Calculated properties

NbMnPt14 (space group P4/mmm), Pd-for-Pt substitution (PdPt) (site 1 of 5), 1 in 28 by DFT-PBEsol => substitutional energy -0.21 eV